Calculated properties

| Compound | Symmetry | Case | Functional | Remark | Result |
|---|---|---|---|---|---|
| tin(II) oxysulfate (Sn₂O(SO₄)) | P4̄2₁c | fluorine substitutional on oxygen (F_O), crystallographic site 8e at (0.15, 0.32, 0.44), synthesis conditions most favoring the defect | r²SCAN with HSE06 band edges | - | formation energy at the VBM for charge state +1 -0.53 eV; formation energy at the VBM for charge state -1 2.83 eV |
| Dy₂CoS₂O₁₄Te₂ | P1̄ | (010) face, top layer O, then O and OTe, from the bulk band edges | r²SCAN+U | 4f levels left out | EA 3.3 eV |
| AgNa₃O₂ | Ibam | nitrogen substitutional on oxygen (N_O) | r²SCAN with HSE06 band edges | - | no-phonon line energy for hole trapping by the defect in charge state -1 1.61 eV; structural relaxation energy after a defect of charge -1 captures a hole 0.42 eV; average phonon energy ⟨ħω⟩ for hole trapping at a defect of charge -1 46 meV; lower-bound estimate of the Huang–Rhys parameter S for hole trapping in charge state -1 9.1; classical barrier for nonradiative hole capture in charge state -1 0.85 eV; free-to-bound emission peak (radiative hole capture, initial q = -1) 1.19 eV |
| Nb₂AuS₆ | C2/m | - | r²SCAN+rVV10 | - | repeat distance per layer in the bulk 5.88 Å; d_min (interlayer, atom to atom) 3.42 Å |
| 2H-aluminum nitride | - | magnesium–vacancy defect pair (Mg_Al–Va_Al) | DFT-HSE06 | Mg_Al–v_Al can rearrange into a lower defect | total magnetization for charge state q = -2 2 Bohr magnetons; total magnetization for charge state q = -3 1 Bohr magnetons |
| Nb₂B₃ | Cmcm | dilute carbon substitutional on boron (C_B) | DFT-r2SCAN | - | ΔH_soln (at solute saturation) 1.66 eV; volume change -1.9 Å³ per solute atom |
| BaGeTeO₆ | P6̄c2 | nickel substitutional on tellurium (Ni_Te) | r²SCAN with HSE06 band edges | further charges may be stable | number of unpaired electrons (q = +1) 3; number of unpaired electrons (q = 0) 2; number of unpaired electrons (q = -1) 1; number of unpaired electrons (q = -2) 0.00 |
| BeHg₂Te₃ | Cmc2₁ | (100) face, top layer Hg, then Te, from the bulk band edges | r²SCAN+rVV10 | - | EA 4.3 eV |
| IrCoMn₂Ti₂Si₂ | P4̄m2 | (101) face, top layer 2 Ti, then CoIr, from the bulk band edges | DFT-HSE06 | - | ionisation energy 3.7 eV |
| h-boron nitride | P6₃/mmc | barium substitutional on boron (Ba_B) | DFT-HSE06 | - | (+/0) charge transition level above the VBM 1.47 eV; (+/0) charge transition level below the CBM 4.05 eV; (0/−) charge transition level above the VBM 2.13 eV; (0/−) charge transition level below the CBM 3.39 eV |
| Na₂BaMgP₂O₈ | P3̄ | (101̄0) face, top layer a half layer of BaMg, then O, from the bulk band edges | DFT-r2SCAN | - | EA -1.0 eV |
| Sr₇GeN₆ | Pbcn | interstitial hydrogen (Hᵢ), equilibrated with the crystal's decomposition phases | r²SCAN with HSE06 band edges | - | formation energy at the VBM for charge state +1 -1.21 eV; formation energy at the VBM for charge state -1 2.85 eV |
| Al₂Ge₂O₇ | P2₁/c | (100) face, top layer O, then Al, from the bulk band edges | DFT-HSE06 | - | EA 4.4 eV |
| Zr₃AlN₂ | P6₃/mmc | paired Al-on-Zr and Zr-on-Al antisites, charge: 0 | DFT-r2SCAN | - | energy cost of swapping two nearby atoms 2.55 eV |
| Ta₉Co₂S₆ | P6̄2m | neutral vacant tantalum site (Va_Ta), Wyckoff position 6k (0.2, 0.74, 0.5), Ta-rich limit | DFT-r2SCAN | - | defect formation enthalpy ΔHf 2.6 eV |
| GeAt₄O₁₂ | P1̄ | interstitial hydrogen (Hᵢ) | DD-RSH-CAM | - | (+/−) charge transition level above the VBM 2.85 eV; (+/−) charge transition level below the CBM 1.25 eV |